{"compound": "neutral Tl atom interacting with a second neutral Tl atom in vacuum", "system": "lowest state found, E(AB) − E(A) − E(B)", "method": "scalar-relativistic LDA", "remark": "not checked against measurements", "pair potential V(r) at r = 0.45 Å [eV]": 8430.5, "pair potential V(r) at r = 0.5 Å [eV]": 5893.2, "pair potential V(r) at r = 0.6 Å [eV]": 3136.9, "pair potential V(r) at r = 0.7 Å [eV]": 1792.2, "pair potential V(r) at r = 0.8 Å [eV]": 1063.3, "pair potential V(r) at r = 0.9 Å [eV]": 652.1}